Computed values

Hf3 O12 Si1 Ti2 in I41/a, #88, element: Ti / r2SCAN / mean screening shift of Ti 2p3/2 1.90 eV